Calculations on hexagonal Y2O3(0001) surface (P-3m1) (film thickness 17.3 Å) with GGA-PBEsol yield a surface energy of 0.86 J/m². In experiments on Y2O3 (cubic, Ia-3), the mean surface energy is 1.66 J/m² (surface enthalpy).
Calculations on a sheet of BC15 (middle pair) with Tersoff (force field) yield an interaction energy of the pair (negative for attraction) of -0.001 eV.
With DFT-LDA, we obtain for Y2Sc2InN5(110) surface (I4/mmm) (film thickness 4.7 Å) (remark: doubtful: it includes the strain energy of another functional's geometry) a surface energy of 1.23 J/m².
With GGA-PBE, we obtain for the (100) surface of WMoSi4 (Cmmm) (11.2 Å film) a theoretical band gap of 0.00 eV.
With GGA-PBEsol, we obtain for a neutral Hf vacancy in HfO2 (P42/nmc) (24-atom cell) a mean outward shift of the defect site's first shell of neighbours of 0.063 Å and a largest shift of a host atom of 0.272 Å.
With DFT-LDA, we obtain for Ga2S3(100) surface (Imm2) (film thickness 3.6 Å) an ionization potential of 6.40 eV.
With HSE06@PBE, we obtain for a neutral S vacancy in PbCdSSe (R3m) (28-atom cell) (remark: doubtful) a theoretical gap between filled and empty levels of 0.377 eV.
With PBE+D3(BJ), we obtain for 2H-ZnSe(10-10) surface (film thickness 13.8 Å) (remark: doubtful: it includes the strain energy of another functional's geometry) a surface energy of 0.51 J/m². Experimentally, ZnSe (F-43m) has a surface energy of 0.6 J/m² ((110) face, fracture energy, fracture experiments).